First-principles data

Formula & Symmetry & System & Theory & Remark & ¹⁷⁷Hf isotropic hyperfine parameter a$_{iso}$ [MHz] & Axial part (A∥ − A$_{iso}$)/2 of the ¹⁷⁷Hf hyperfine tensor [MHz] \\
\hline
monoclinic HfO2 & P21/c & S on O's site, charge +1, spin 1/2, on the O site with 3 Hf at a mean 2.08 Å, about C1 symmetry, nucleus: Hf with 6 O at 2.06 to 2.17 Å and 1 S at 2.44 Å, 2.44 Å from the atom with the most spin & PBEsol on HSE06 geometries & this charge is never the stable one; the isotropic part lacks core polarization & -10.3 & -0.51 \\